Simulation summary

trigonal GaAlAs$_{2}$ (P3m1), Zn dopant on a Ga site (Zn$_\text{Ga}$) (site 3 of 3), on 1 of 9 sublattice sites
functional: PBEsol
calculated energy of the lowest unoccupied state relative to the highest occupied state: 0.000 eV

GdYGe2 (Amm2)
functional: PET-OMat-S (machine-learned potential)
arithmetic mean of the Voigt and Reuss shear moduli: 46.93 GPa
Hill-averaged Young's modulus: 114.4 GPa
ν (Hill average): 0.219
isotropic aggregate V$_{P}$: 4.338 km/s
polycrystalline shear wave velocity: 2.603 km/s
θ$_{D}$ from elastic constants: 299.5 K

hexagonal AuCuSn$_{2}$(11-20) surface (P-6m2), film 10.8 angstroms in thickness
functional: r²SCAN
calculated electronic band gap: 0.00 eV

PbCa2F6 (P-3m1), (10-10) surface, 6.8 Å film
functional: PBEsol
EA: 2.16 eV